Simulation summary

| Crystal | Space group | Case | Method | Remark | Result |
|---|---|---|---|---|---|
| rhombohedral Zr₄NbNi₅Sn₅ | R3m, no. 160 | Cd_Sn center (site 5 of 5), 1 in 15 | GGA-PBEsol | - | ΔE_sub 1.54 eV |
| cubic Cu₃Ge | Pm3̄m, no. 221 | (311) facet, 6.6 Å film | GAM | doubtful: it includes the strain energy of another functional's geometry | γ_surf 1.38 J/m^2 |
| monoclinic RbO₂ | C2/c, no. 15 | - | r²SCAN | - | shortest interatomic distance 1.331 angstrom |
| monoclinic InSbTe₄ | C2/m, no. 12 | - | LDA | - | ΔE_f -0.13 eV atom⁻¹ |
| monoclinic Sr₄Bi₂O | P2₁/m, no. 11 | neutral Vac_Sr center (site 2 of 3), 28-atom cell, from the pure elements | GGA-PBEsol | - | E_form 3.41 eV |
| SrSiO3 | Pm-3m | Ge substituting for Si, 1 in 8 | r²SCAN+D3(BJ)-ATM | - | ΔE_sub 2.87 eV |
| orthorhombic KAu₃Sn₃ | Pmmn, no. 59 | (100) facet, 7.0 Å film | PET-OMAD-S (machine-learned potential) | - | γ_surf 0.53 J/m^2 |
| rhombohedral Y₈CN₃ | R3̄m, no. 166 | Hf_Y center (next to 3 N), 1 in 32 | GGA-PBEsol | - | ΔE_sub 0.27 eV |
| Sr2GaSbP | P21/m | - | r²SCAN+SOC | doubtful: it includes the strain energy of another functional's geometry | ΔE_f -0.98 eV atom⁻¹ |
| tetragonal Ta₃Mo₂ | I4/mmm, no. 139 | - | N12 | doubtful: it includes the strain energy of another functional's geometry | ΔE_f -0.16 eV atom⁻¹ |
| orthorhombic CaCuSn | Pnma, no. 62 | In_Sn center, 1 in 8 | r²SCAN | - | ΔE_sub 0.39 eV |
| AuInTe2 | Pccm | sheet, 1 layer | PBEsol+D4 | - | cleavage energy E_cl 0.49 J/m^2 |
| tetragonal MnGa₅ | I4/mcm, no. 140 | - | HSE | - | electronic DOS in a window of about ±0.4 eV centered on the Fermi energy 0.357 states/eV per atom; spin polarization near the Fermi level -39.32 %; maximum site-projected spin moment 3.436 μB |
| Pb2SnSSe2 | Imm2 | (100) surface, 8.5 Å film | MS-PBEl | - | valence band maximum below the vacuum level 4.37 eV |
| rhombohedral Be₃Zn₄Te₇ | R3m, no. 160 | - | GGA-PBEsol | - | computed largest gap near E_F 1.634 eV; computed E_LUMO − E_HOMO 1.634 eV |
| Zr3CoAl3Sn2 | P-62m | - | GGA-PBEsol | - | net magnetic moment μ 0.12 Bohr magnetons per atom |
| Co3CuAl4 | P2/m | Ni substituting for Cu, 1 in 4 | r²SCAN | - | ΔE_sub -0.51 eV |
| orthorhombic TaAu₂ | Cmmm, no. 65 | - | r²SCAN | - | unit cell dimension a 4.646 angstrom; b lattice parameter 8.050 angstrom; length of lattice vector c 2.746 angstrom; density 18.59 g/cm^3; mean nearest-neighbor separation 2.704 angstrom; mean nearest-neighbour (NN) distance of tantalum for a coordination number of 14 2.976 angstrom |
| rhombohedral ordered Mg₀.₂₅Zn₀.₇₅Rh | R3̄m, no. 166 | (112̄0) facet, 6.4 Å film | r²SCAN | - | electronic DOS in a window of about ±0.2 eV centered on the Fermi energy 0.764 states/eV per atom |
| rhombohedral Al₂B₂P₃Sb | R3m, no. 160 | neutral P_Al center (3-fold site), 32-atom cell, from the pure elements | MACE-MPA-0 (machine-learned potential) | - | E_form 1.64 eV |
| orthorhombic PtNi₅Al₆ | Cmmm, no. 65 | (010) facet, 18.5 Å film | r²SCAN | - | workfunction 4.84 eV |
| MgCdZnTe₃ | - | slab model of the (010) surface, about 9 Å thick (on the ordered crystal's own axes), with S for the outermost Te | GAM | - | electron affinity (EA) 3.96 eV |
| cubic ZrRuIrAl | F4̄3m, no. 216 | (110) facet, 6.6 Å film | PET-OMat-S+D3(BJ) (machine-learned potential) | - | γ_surf 2.77 J/m^2 |
| tetragonal ordered K₀.₅Na₀.₅MgBi | P4mm, no. 99 | neutral Vac_Mg center, 24-atom cell | r²SCANh | doubtful | net spin magnetisation per cell 0.500 μB; maximum site-projected spin moment 0.105 μB |